According to TASK, an N dangling bond (backed by two Si) near the interface of SiO2 on Si3N4 (model 2) (1.2 Å into the amorphous Si3N4 from interface 2) (remark: one site in one model; shallow levels aren't counted) has a most stable defect charge state with the Fermi energy at the amorphous Si3N4 valence-band edge of 0.00 e and a thermodynamically stable charge state for E_F at the a-Si3N4 CBM of -1 e.